MgIn2GeN4 (#121) by HSE06 → theoretical smallest direct band-gap energy Eg,dir 1.95 eV, theoretical band-gap energy (incl. SOC) 1.94 eV
Ti13Rh4Pt15N6 (Pm-3m) by r2SCAN (remark: the magnetic order is undecided) → total magnetic moment per atom 0.02 Bohr magnetons per atom
CaHf2SnS6 (#11) by r2SCAN+rVV10, with faces that a learned potential relaxed and DFT didn't → E_f (5 nm NP, from slabs relaxed by MLIP, not DFT) -1.558 eV atom⁻¹
V2Ag6C (#166) by r2SCAN → total magnetic moment per atom 0.00 Bohr magnetons per atom
HfZr3Pd2 (#99) by r2SCAN → mean atomic volume 19.8 Å³ per atom
Na3BiO4 (#13), V_O[0], O-rich conditions by r2SCAN+rVV10 → formation energy 2.21 eV
Ir4Si9 (I4/m) by r2SCAN → formation energy per atom -0.48 eV atom⁻¹
Nb2PdS4 (R-3m), (0001) surface by r2SCAN+rVV10 → surface formation energy 0.20 J m-2
BaAc2Al2TiO9 (#156) by HSE06 → theoretical smallest direct band-gap energy Eg,dir 4.57 eV, theoretical band-gap energy (incl. SOC) 4.43 eV
LaNb2O6 (Pmma) by r2SCANh → mean atomic volume 13.7 Å³ per atom
Ga2Al2Ge4TeSe3 (R3m) by r2SCAN+rVV10 → decomposition energy (negative if stable) 36 meV/atom, atomization energy per atom 3.82 eV atom⁻¹
CoNi3Si8 (#139), (102) surface plane, spin-unpolarized by r2SCAN → workfunction 4.86 eV
Cu2Be3O5 (I-4m2) by r2SCAN+U → density ρ 4.67 g cm⁻³, decomposition energy (negative if stable) 31 meV/atom
alpha-cristobalite SiO2 (#92) by r2SCAN → formation energy per atom -3.01 eV atom⁻¹; vs expt.: formation enthalpy = -909.5 kJ/mol (α-cristobalite, 298 K)
Be3GePN5 (P-4), (121) surface by r2SCAN (remark: may be polar) → surface formation energy 2.60 J m-2
CdSe2 (#61) by r2SCAN+rVV10 → theoretical band gap Eg 0.81 eV